Simulation summary

[r²SCAN+rVV10//rev-vdW-DF2] CCHCHCO(a) → CHCHC(a) + CO(a) on the ruthenium (0001) surface (remark: not checked against measurements): reaction energy (each species adsorbed separately) = -0.37 eV
[rev-vdW-DF2] c-[C(CHCH₂)CHCHCHCHCH]* + O* → c-[C(CHCH)CHCHCHCHCH]* + OH* on Mo(111) (remark: not checked against measurements): reaction energy (each species adsorbed separately) = 0.59 eV
[ωB97M-V//r²SCAN+rVV10] methylated a-SiO₂ (SiOCH model) with 2.8 Si-CH₃ and 1.4 OH per nm², reaction O-H* + Si(nBu)(OH)3 → O-Si(nBu)(OH)2* + H2O (Si(nBu)(OH)3 = butyltrihydroxysilane), 1.45 nm² cell (remark: not checked against measurements; one patch of a glass that a learned potential made; the slab may have a lower form): reaction energy (from the separated reactants to the adsorbed products) = -0.80 eV, reaction energy (from the separated reactants to the separated products) = -0.54 eV, reaction energy (from the separated reactants to the separated products, with the surface annealed) = -0.68 eV, desorption energy of the gaseous product = 0.26 eV
[rev-vdW-DF2] CH₂C(O)CHC(CH)O* → CH₂C(O)CHC(C)O* + H* on Rh(211) (remark: not checked against measurements): reaction energy (each species adsorbed separately) = -0.25 eV